Simulation summary

PBEsol run on Zn2Sc2Zr (space group I4/mmm) finished: enthalpy of formation = -0.17 eV per atom
HSE06 run on delafossite AlCuO₂ (space group R3̄m, rhombohedral) finished: enthalpy of formation = -2.23 eV per atom
PBEsol run on AlAs, -1.5% uniaxial strain along [110] finished: theoretical band-gap energy = 1.21 eV [expt.: unstrained AlAs (F-43m): band gap 2.16 eV (298 K)]
HSE06 run on Ga₂MgSc₃ (space group P4/mmm, tetragonal), on the lattice of Sc3ZnGa2 (remark: without LO-TO splitting) finished: top zone-centre optical mode = 297 1/cm
LDA run on AgC2SeSO6F6 (space group P1) finished: mean density of states in a window of roughly ±0.4 eV centred on E_F = 0.153 states/eV per atom
r²SCANh run on AuAsO₄ (space group I4̄, tetragonal) finished: theoretical direct band gap = 3.473 eV
HSE06 run on MnFe2Pd3 (space group P4/mmm), on the lattice of MnFe2Co3 (remark: doubtful: the result may have an error that comes from the set-up or the analysis) finished: lowest zone-centre optic mode frequency (negative when imaginary) = -171.6 1/cm
PBEsol run on TlHgInCl6 (space group P312) finished: bulk modulus K = 19 GPa
HSE06+D3(BJ) run on Sn3S5Se (space group P31m) finished: theoretical band-gap energy = 2.02 eV
HSE06 run on Ag₂MgSiS₄ (space group P4̄2m, tetragonal) finished: theoretical band-gap energy = 2.35 eV
PBEsol run on RbCu3O2 (space group P-3m1) finished: average electron effective mass = 1.19 m0
AM05 run on Co₃V₂ (space group I4/mmm, tetragonal), at 4 GPa finished: mean density of states in a window of roughly ±0.2 eV centred on E_F = 1.003 states/eV per atom, near-E_F spin polarization = -19.24 %, highest spin moment of any atom = 1.047 μ_B